Simulation summary

the reaction N2H4* + F* → NH2NH* + HF* on Rh(111); RPBE//rev-vdW-DF2 (remark: not checked against measurements); energy of reaction with all species adsorbed separately: -0.42 eV
bimolecular surface reaction of Zn(C2H5)2 and MoOF4 adsorbates to Zn(C2H5)2F and MoOF3 adsorbates on the (110) face of molybdenum; optB88-vdW//rev-vdW-DF2 (remark: this method puts whole depositions too far uphill; a bond is so stretched that an adsorbate may be little more than its pieces); energy of reaction with all species adsorbed separately: -0.36 eV
c-[C(CH2CH3)CH(O)CHCHCHCH]* + O* → c-[C(CH2CH2)CH(O)CHCHCHCH]* + OH* on Ru(10-11); RPBE//rev-vdW-DF2 (remark: not checked against measurements); energy of reaction with all species adsorbed separately: 0.64 eV
a-SiO2 slab with 4.1 surface OH per nm², reaction O-H* + Ru(PhEt)(Et-chd) → O-Ru(PhEt)(Et-chd·H)* (Ru(PhEt)(Et-chd) = (1-ethyl-1,4-cyclohexadiene)(ethylbenzene)ruthenium) at a full inhibitor layer of acetic acid (bound by AcOH + OH* → C2H3O2* + H2O; 3.4 per nm²), less one molecule per cell,, 1.45 nm² surface unit cell; rev-vdW-DF2//r2SCAN+rVV10 (remark: not checked against measurements; a spectator ligand has slipped on or left its metal; one patch of a glass that a learned potential made; the slab has a lower form); final-state energy with products adsorbed, relative to reactants at infinite separation: 0.29 eV